{"compound": "hexagonal CsBrCl2", "space_group": "P63/mmc", "method": "HSE06 hybrid DFT", "calculated minimum vertical band gap [eV]": 3.991}
{"compound": "monoclinic C6Cl2N2S4", "space_group": "P21/c", "system": "-1.2% biaxial strain in the (001) plane", "method": "DD-PBE0", "calculated minimum vertical band gap [eV]": 2.073}
{"compound": "rhombohedral In2Sb2Al3As7", "space_group": "R3m", "method": "r2SCAN meta-GGA", "calculated density [g/cc]": 4.646, "average nearest-neighbour interatomic distance [Å]": 2.545, "a-axis length [Å]": 4.117, "unit cell dimension c [Å]": 78.79, "average distance from the Sb site to its 4 nearest neighbors [Å]": 2.866}
{"compound": "orthorhombic Cs4Ag2PAs", "space_group": "Amm2", "system": "-1.6% biaxial strain in the (100) plane", "method": "r2SCAN meta-GGA", "remark": "doubtful", "CBM effective mass [m_e]": 0.40}